Calculated properties

gaseous V(NEtMe)2, name: bis(ethylmethylamido)vanadium; binary-encounter-Bethe (BEB) theory on Hartree-Fock orbitals with an ωB97M-V threshold (remark: not checked against measurements); electron-impact ionisation rate coefficient for Maxwellian electrons at kT = 2 eV: 1e-15 m³/s
reaction Cu(hfac)(vtms)* → Cu(hfac)* + vtms* on Cu(111), hfac: hexafluoroacetylacetonate, vtms: vinyltrimethylsilane, SiC5H12; harmonic transition-state theory on RPBE//rev-vdW-DF2 (remark: only an estimate, as no saddle converged; the reactant is unbound in this method, so this means little); log10 of the forward rate coefficient in s⁻¹ at 200 °C: -1.8; log10 of the forward rate coefficient in s⁻¹ at 300 °C: 0.7; log10 of the forward rate coefficient in s⁻¹ at 400 °C: 2.5
4H-silicon carbide (space group P6$_3$mc), Al dopant on a Si site paired with an Al dopant on a Si site (Al$_\text{Si}$–Al$_\text{Si}$), 4H polytype, charge 0, spin 1, on the quasi-cubic site of Si and the quasi-cubic site of Si, about Cs symmetry, nucleus: Si with 4 C at 1.83 to 1.90 Å, 1.83 Å from the atom with the most spin; DFT-HSE06 (remark: the ground state is unsure; probably depends on the cell's size; the isotropic part lacks core polarization); Si-29 contact hyperfine constant: 14.8 MHz; A$_{dip}$(²⁹Si) (A∥ = A$_{iso}$ + 2A_dip): -0.15 MHz
amorphous In-Ga-Zn oxide (In:Ga:Zn = 1:2:1), O atom (bonded to 2 In and 1 Ga; 3.72 Å from the defect) at interstitial H (charge -1; as a hydroxyl; nearest metals Ga at 2.2 Å, Zn at 2.4 Å, Zn at 2.5 Å, Ga at 2.5 Å and Zn at 2.6 Å); DFT-r2SCAN (remark: not checked against measurements; a learned potential made the glass; metals trap two of the electrons, and in HSE06 such forms are almost never as stable as charge +1; includes a lasting rearrangement of the glass; without the cell's charged background, about 0.2 eV higher per unit of positive charge; with the core hole its sign may differ); ΔE$_B$(O 1s, initial state) with respect to the pristine-film O average: -0.78 eV; O 1s binding energy shift in the initial-state approximation, relative to the same atom without the defect: -0.30 eV
surface reaction chd(ads) → cyclo[CH$_2$CHCHCHCHCH](ads) + H(ads) on Rh(100), chd: 1,3-cyclohexadiene; rev-vdW-DF2; transition-state C–H bond length for the bond being broken: 1.44 Å; TS imaginary mode frequency with a frozen slab (absolute value): 814 1/cm; total net Bader charge of the adsorbed species in the TS geometry: -0.13 e; ZPE(TS) − ZPE(reactant state): -0.12 eV
hydroxylated (-111) surface of monoclinic HfO$_2$ (2.3 terminal OH/nm², 2.3 bridging OH/nm², 2.3 H$_2$O/nm²), C atom (bonded to H and 2 C, and to Hf of the surface) of intact adsorbed hexafluoroacetylacetone (enol), coverage 0.76 per nm²; r2SCAN on r2SCAN+rVV10 geometries (remark: at best metastable, as a reacted form is lower; a bond of the surface opens); Bader atomic charge q(C) in the electronic ground state: -0.24 e; net Bader charge of the core-ionized carbon atom, core-hole charge included: -1.27 e; ΔN$_{Bader}$ of the adsorbate (core-hole state minus ground state, overestimates charge transfer): 0.23
OH/H-terminated Ge(100)-(2×1) (one of each per dimer, all OH on one side of the row), etch step (*Ge)2(*GeH)Ge(OH) + HF(g) + H2O(g) → (*Ge)(*GeH)GeF(OH) + *GeH + H2O(g) (HF breaking the Ge-Ge back bond, with H2O as the proton's relay), at the Ge that starts bonded to O at 1.80, Ge at 2.44, Ge at 2.45 and Ge at 2.52 Å, whose 2.44 Å bond breaks, 1.28 nm² cell; HSE06-D3(BJ)//r2SCAN+rVV10 (remark: r2SCAN+rVV10 missed its lab check on barriers; a higher saddle may lie on the way); forward barrier from the adsorbed state: 2.29 eV; saddle-point energy relative to the separated-reactant asymptote: 0.82 eV; backward activation energy E$_a$,b (adsorbed products as reference): 1.26 eV
C vacancy near the interface of SiO$_2$ on the (11-20) face of 4H-SiC, 2.3 Å into the 4H-SiC from interface 1, at a site bonded to 4 Si; DFT-HSE06 (remark: one site in one model; shallow levels aren't counted; the carrier is trapped on other atoms nearby; involves a charge that breaks a bond of the interface's own); most stable defect charge state at the valence-band edge of 4H-SiC: 2 e; stable charge state for E$_F$ at the 4H-SiC conduction band minimum: -2 e
amorphous indium gallium oxide with an atomic In:Ga ratio of 1:1, O atom (bonded to 2 In and 2 Ga; 2.75 Å from the defect) at an O vacancy holding two H (charge +2; as one H on metal and a hydroxyl; the missing O was bonded to 2 In and 1 Ga; nearest metals Ga at 1.8 Å, In at 2.3 Å, In at 2.9 Å, In at 3.7 Å and Ga at 3.7 Å); DFT-r2SCAN (remark: not checked against measurements; a learned potential made the glass; without the cell's charged background, about 0.2 eV higher per unit of positive charge; with the core hole its sign may differ); ΔE$_B$(O 1s, initial state) with respect to the pristine-film O average: 0.15 eV; O 1s binding energy shift in the initial-state approximation, relative to the same atom without the defect: 0.24 eV
isolated B adatom on Mo(211); r2SCAN+rVV10 (remark: this method missed its lab check on barriers; the saddle lies beneath the surface; the slab's magnetism may be an artefact); second-lowest directional hopping barrier for surface diffusion: 1.915 eV
gas-phase ion-pair dissociation e⁻ + NbCl$_5$(C$_2$H$_4$) → NbCl$_4$(C$_2$H$_4$)⁺ + Cl⁻ + e⁻; PBE0-D3(BJ)//ωB97X-D3(BJ) (remark: not checked against measurements); thermodynamic threshold energy at 0 K: 6.90 eV
wurtzite aluminum nitride, Li dopant on an Al site paired with a Sc dopant on an Al site (Li$_\text{Al}$–Sc$_\text{Al}$), charge 0, spin 1, about Cs symmetry, nucleus: Al with 4 N at 1.87 to 1.89 Å, 1.89 Å from the atom with the most spin, mean of 2 alike; PBEsol on HSE06 geometries; e²qQ/h of ²⁷Al: 2.91 MHz; net unpaired spin inside the atomic Voronoi polyhedron: 0.001 electrons
bulk ZnCl2 (space group Pna21), etch reaction ZnCl2(s) + 2 Htfac(g) → Zn(tfac)2(g) + 2 HCl(g) (tfac = trifluoroacetylacetonate); ωB97M-V//r2SCAN+rVV10 (remark: only r2SCAN+rVV10 has a lab check's verdict); net reaction energy per atom removed: 1.69 eV
cobalt aluminide (space group Pm-3m), in uniaxial strain normal to (100), lateral lattice held; RPBE (remark: past the first instability in r2SCAN); true tensile stress σ at ε = 30%: 29.3 GPa; true tensile stress σ at ε = 33%: 30.3 GPa; true tensile stress σ at ε = 36%: 31.3 GPa; true tensile stress σ at ε = 39%: 32.1 GPa; true tensile stress σ at ε = 42%: 32.8 GPa; true tensile stress σ at ε = 45%: 33.4 GPa
Mn 4-mer on Si(111) with a complete CH$_3$ termination of one CH$_3$ on every top Si atom; r2SCAN+rVV10 (remark: this method missed its lab check; reactions weren't searched for, so a lower one may exist); relative energy of the surface-bond-cleaving geometry versus the lowest-lying intact geometry: -2.74 eV
β-Si$_3$N$_4$(10-10) (4.5 NH$_2$ nm⁻², 4.5 NH nm⁻²) covered with 0.8 nm⁻² of adsorbed HCl, 1.32 nm² cell; r2SCAN+rVV10; back-bond scission count per cell: 0